Simulation summary

crystal; symmetry; case; theory; nearest-neighbour V–Se distance, charge state +1 [angstrom]; magnitude of the V displacement from its lattice site for defect charge +1 [angstrom]; nearest-neighbour V–Se distance, charge state 0 [angstrom]; magnitude of the V displacement from its lattice site for defect charge 0 [angstrom]
MgZn3Se4; P-43m; vanadium (V, which isn't a vacancy) on Zn's site, an ordered alloy; r2SCAN meta-GGA; 2.46; 0.01; 2.54; 0.14